Computed values

crystal  symmetry  case  theory  remark  result
Nb4Ru8LiIn3  Pm-3m, No. 221  -  PET-MAD-S 1.6 (machine-learned potential)  -  transverse wave speed cT in a polycrystalline solid 3.324 km/s; Debye temperature (elastic) 440.7 K
CsSrN9  C2/c, No. 15  S_N (site 2 of 5), 1 in 36  r²SCAN  -  M_tot per cell 1 μ_B; maximum site-projected spin moment 0.215 μ_B
RbKZnGe  Amm2, No. 38  Sr_K, 1 in 8  PBEsol  doubtful  M_tot per cell 0.250 μ_B; maximum site-projected spin moment 0.015 μ_B
SrFeCoSi2  I-4m2, No. 119  -  PBEsol  -  DOS near EF (about ±0.2 eV) 0.612 states/eV per atom; isotropic shear modulus μ (Hill approximation) 70.01 GPa; VRH Young's modulus 165.4 GPa; stiffness matrix element C11 216.7 GPa; stiffness matrix element C12 66.17 GPa; stiffness matrix element C13 48.17 GPa
TaNb6  I4/mmm, No. 139  v_Ta^0, 35-atom cell  HISS  -  DOS near EF (about ±0.4 eV) 1.089 states/eV per atom
MgZrRuRh  P4mm, No. 99  Zr_Rh^0, 32-atom cell, from the pure elements  r²SCAN  -  defect formation energy 1.98 eV
InAl2As2Sb  P3m1, No. 156  v_Sb^0 (next to 4 In), 48-atom cell  r2SCAN+rVV10  doubtful  M_tot per cell 0.334 μ_B; maximum site-projected spin moment 0.029 μ_B
SrPb4Se5  Immm  (010) surface, 9.2 Å film  HSE06  -  electron affinity 3.17 eV
Sc8As2Se5S  Immm, No. 71  -  r²SCAN  -  ΔEf -1.82 eV/atom
CaLa2Ni2  Cmmm  (110) surface, 12.1 Å film  vdW-DF-cx  -  DOS near EF (about ±0.2 eV) 1.086 states/eV per atom
YScSe2  R3m  (11-20) surface, 7.6 Å film  PBEsol  -  vacuum work function 3.23 eV
ScV3B8  P6/mmm, No. 191  Va_Sc^0, 48-atom cell  SCAN+rVV10  -  DOS near EF (about ±0.4 eV) 0.302 states/eV per atom
KPtF6  R-3, No. 148  (11-20) face, 3.7 Å film  PBEsol  -  DOS near EF (about ±0.2 eV) 1.768 states/eV per atom
V6CrOs5  Immm, No. 71  -  PET-OMat-S (machine-learned potential)  -  isotropic shear modulus μ (Hill approximation) 120.4 GPa; VRH Young's modulus 314.5 GPa; maximum phonon frequency at Γ (simulation cell) 304.1 cm-1; ν_VRH 0.306; longitudinal sound speed in the polycrystalline material 5.678 km/s; transverse wave speed cT in a polycrystalline solid 3.002 km/s
Cs2AlGaC4O12  P-1  -  OFR2  -  calculated bandgap 4.20 eV
CaBiO3  R-3  -  HSE12  -  calculated bandgap 1.75 eV
Ga3PAs2  C222_1, No. 20  As_P^0, 24-atom cell  HISS  -  calculated largest Eg near the Fermi energy 2.177 eV; calculated HOMO-LUMO gap 2.177 eV
inverse trirutile Cr2TeO6  -  (001) face, 18.3 Å film  r²SCAN  -  specific surface energy 1.62 J/m²
Ti3Nb2CN4  I4mm, No. 107  v_C^0, 50-atom cell  r²SCAN  -  DOS near EF (about ±0.4 eV) 0.412 states/eV per atom
Ag3CuAl2  P4mm  (110) surface, 10.7 Å film  PET-OMAD-S (machine-learned potential)  -  specific surface energy 1.14 J/m²
Y3PTe2  -  slab model of the (10-10) surface, about 11 Å thick (on the ordered crystal's own axes), with Se for the outermost Te  PBEsol  -  mean nearest-neighbor separation 2.786 Å; vertical height h between the lowest and highest atoms 9.287 Å; substituent–host nearest-neighbor distance in the film 2.709 Å
Pt4S4SeTe3  Cm, No. 8  Br_S (site 1 of 3), 1 in 12  PBEsol  -  ΔE_sub 0.58 eV
La4InGa2  R-3m, No. 166  (10-11) face, 13.4 Å film  PET-OMat-S (machine-learned potential)  -  specific surface energy 0.76 J/m²
fergusonite TbTaO4  -  (010) face, 10.9 Å film  r²SCAN  doubtful: the cell isn't fully relaxed  maximum site-projected spin moment 5.903 μ_B
MnFePdNi  P3m1  -  r²SCAN  -  DOS near EF (about ±0.4 eV) 0.630 states/eV per atom; spin polarisation near the Fermi level -36.23 %; maximum site-projected spin moment 3.343 μ_B
VCoSi  R-3m  (11-20) surface, 3.7 Å film  r²SCAN  doubtful: the cells may be in different spin or electronic states, so their differences needn't come from the stated change  specific surface energy 2.18 J/m²
W3MoS2Te6  Pmm2, No. 25  Sb_W (site 3 of 3), 1 in 6  rVV10  doubtful  ΔE_sub 2.24 eV
Ni2Cu5Al  Pbam, No. 55  v_Ni^0, 32-atom cell  HSEsol  -  DOS near EF (about ±0.4 eV) 0.254 states/eV per atom
CsOsNO3  Pnma, No. 62  (010) face, 7.3 Å film  HSE06  -  IP 7.95 eV
Mg3Y2Sc  P4/mmm, No. 123  (110) face, 5.2 Å film  PBEsol  -  DOS near EF (about ±0.2 eV) 1.366 states/eV per atom
Y2NiZn  P4/mmm, No. 123  (110) face, 12.1 Å film  PBEsol  -  vacuum work function 3.39 eV
Ru2Rh  P-3m1, No. 164  Ru_Rh^0, 54-atom cell, Rh-rich  SevenNet-0 (machine-learned potential)  -  defect formation energy -0.42 eV